Calculated properties

compound; symmetry; case; functional; remark; isotropic ¹⁷⁷Hf hyperfine coupling a [MHz]; axial ¹⁷⁷Hf hyperfine coupling b (A∥ = a + 2b) [MHz]
monoclinic hafnium oxide; P2₁/c, #14; complex formed by an aluminum dopant on a hafnium site and an indium dopant on a hafnium site (AlHf–InHf), charge -1, spin 1/2, about C1 symmetry, nucleus: Hf with 7 O at 2.03 to 2.28 Å, 3.68 Å from the atom with the most spin; DD-PBE0 on HSE06 geometries; "this charge is never the stable one; the isotropic part lacks core polarization"; -3.65; 0.97